Computed values

Q: What does SevenNet-l3i5 (machine-learned potential) give for ScTiY (I4mm, tetragonal)?
A: The c44 is 17.96 GPa, the ν_VRH is 0.394, the polycrystalline longitudinal sound velocity is 4.620 km s⁻¹, the shear sound speed (polycrystalline) is 1.934 km s⁻¹ and the θ_D from the mean sound velocity is 225.7 K.

Q: What does TPSS give for AlB2-type zirconium diboride (P6/mmm, hexagonal)?
A: The computed band-gap energy is 0.00 eV.

Task: estimate the MACE-MPA-0+D3(BJ) (machine-learned potential) result for Cd5HgSe4Te2 (P3m1, trigonal) (+3% uniaxial strain along [11-20]).
Answer: cell volume per atom 31.3 Å^3/atom

Q: What does PBEsol give for CaCdGaSr (F-43m, cubic)?
A: The room-temperature resistivity is 31.9 μΩ·cm.

Task: estimate the PBEsol result for Al4AsBi3 (Pmm2, orthorhombic).
Answer: cell volume per atom 29.4 Å^3/atom

Task: estimate the r2SCAN result for Ca2S3Sr (P-3m1, trigonal).
Answer: hole effective mass m_h* harmonically averaged over directions 0.537 m_e, G_VRH 39.82 GPa, VRH Young's modulus 97.23 GPa, c11 107.8 GPa and c12 29.64 GPa

Q: What does GFN1-xTB (tight binding) give for CGe3 (P63mc, hexagonal)?
A: The average DOS within approximately ±0.2 eV of the Fermi level is 0.134 states/eV per atom, the G_VRH is 31.25 GPa, the VRH Young's modulus is 84.50 GPa, the c11 is 124.2 GPa, the c12 is 87.05 GPa and the c13 is 58.72 GPa.

Q: What does r2SCAN give for AgSSeY (P3m1, trigonal) (-0.5% biaxial strain in the (0001) plane)?
A: The E(ε) − E(0) is 0.401 meV atom⁻¹ and the mean biaxial stress (tension positive) is -0.518 GPa.